First-principles data

According to PBE, ZnRh2O4 (space group Fd-3m) has an energy of formation of -0.95 eV/atom. At the rev-vdW-DF2 level, orthorhombic ordered TiSe0.5S0.5 (space group #44) (remark: doubtful: it includes the strain energy of another functional's geometry) shows an energy of formation of -1.40 eV/atom. According to AM05, rhombohedral Li1 Na1 Nb1 O6 Ta1 (space group #146) has an energy of formation of -2.62 eV/atom. According to SCAN, monoclinic ordered Ge2.5Si1.5C (space group #8) (remark: doubtful: it includes the strain energy of another functional's geometry) has an energy of formation of 0.35 eV/atom. At the MACE-MPA-0 (machine-learned potential) level, monoclinic Ga1 In3 P1 Sb3 (space group #8) shows an energy of formation of -0.12 eV/atom. At the PBE level, rhombohedral Hf1 O14 Y4 Zr3 (space group #166) (remark: doubtful) shows an energy of formation of -3.52 eV/atom. According to rev-vdW-DF2, monoclinic C2 Ge1 Si6 Sn3 (space group #8) has an energy of formation of 0.38 eV/atom. At the PBE level, PtRhCo4Ni2Al8 (space group I4/mmm) shows an energy of formation of -0.68 eV/atom. According to WC, monoclinic Ge1 O6 Si2 (space group #15) (remark: doubtful: it includes the strain energy of another functional's geometry) has an energy of formation of -2.35 eV/atom. According to r2SCAN, orthorhombic As2 Nb1 O10 Ta1 (space group #26) (remark: doubtful: it includes the strain energy of another functional's geometry) has an energy of formation of -2.18 eV/atom. At the PBEsol level, Ti6Ni16Ge7 (space group Fm-3m) shows an energy of formation of -0.55 eV/atom. According to LDA, monoclinic Ge1 Hf1 O8 Si1 Sn1 (space group #8) (remark: doubtful: it includes the strain energy of another functional's geometry) has an energy of formation of -2.64 eV/atom. According to r²SCAN+rVV10, monoclinic ordered W0.5Mo0.5O3 (space group #6) (remark: doubtful: it includes the strain energy of another functional's geometry) has an energy of formation of -2.17 eV/atom. At the TPSS level, monoclinic Al1 Cd2 Ga3 Se8 (space group #5) (remark: doubtful: it includes the strain energy of another functional's geometry) shows an energy of formation of -0.68 eV/atom. At the PBEsol level, Pd2GeSi (space group Pm) shows an energy of formation of -0.57 eV/atom. At the PBE+D3(BJ) level, Mg2Cd4SSe5 (space group P3m1) (remark: doubtful: it includes the strain energy of another functional's geometry) shows an energy of formation of -0.78 eV/atom. At the MACE-MPA-0 (machine-learned potential) level, trigonal K1 Na3 O6 Te2 (space group #147) shows an energy of formation of -1.60 eV/atom. According to MACE-MPA-0+D3(BJ) (machine-learned potential), a 2D form of Al1 In1 Se1 Te1 has an energy of formation of -0.37 eV/atom. According to PBE, CoPdPt2Ge2Si2 (space group I4mm) (remark: doubtful: it includes the strain energy of another functional's geometry) has an energy of formation of -0.31 eV/atom. At the PBE+D3(BJ) level, a 2D form of monoclinic Se3 Sn2 Te3 Zn2 (space group #8) (layer number N = 1) shows an energy of formation of -0.12 eV/atom. At the r2SCAN level, pyrite-type platinum dibismuthide (remark: doubtful: it includes the strain energy of another functional's geometry) shows an energy of formation of -0.26 eV/atom. According to PET-MAD-S 1.6 (machine-learned potential), tetragonal ordered Sc0.8Al0.2N (space group #139) has an energy of formation of -2.01 eV/atom. According to MACE-MPA-0 (machine-learned potential), HgAs2O6 (space group P-31m) has an energy of formation of -1.18 eV/atom. According to r²SCAN+D3(BJ), a 2D form of orthorhombic diindium pentatelluride (In2Te5) (space group #36) (layer number N = 1) has an energy of formation of -0.21 eV/atom. According to PET-OMAD-S (machine-learned potential), rhombohedral Al1 As1 Ga1 N1 (space group #160) has an energy of formation of -0.38 eV/atom. According to PBE, orthorhombic O6 Si2 Ti1 (space group #21) has an energy of formation of -2.78 eV/atom. According to SCAN, orthorhombic Hf1 O8 Ti1 W2 (space group #47) (remark: doubtful: it includes the strain energy of another functional's geometry) has an energy of formation of -2.68 eV/atom. According to PET-MAD-S 1.6 (machine-learned potential), orthorhombic Ga1 In3 P2 Sb2 (space group #42) has an energy of formation of -0.26 eV/atom. Experiment gives NbS2 (phase not stated) a formation enthalpy of -356 kJ/mol (298.15 K). According to PBE+D3(BJ), NbS2 (space group P63/mmc) has an energy of formation of -1.20 eV/atom. At the PET-OMat-S (machine-learned potential) level, In2GaAlSb4 (space group Pmm2) shows an energy of formation of -0.11 eV/atom. According to PBEsol, orthorhombic Ag1 Cl2 Li1 (space group #59) has an energy of formation of -1.14 eV/atom. According to SevenNet-0 (machine-learned potential), tetragonal Al5 Co1 Ni4 (space group #123) has an energy of formation of -0.67 eV/atom.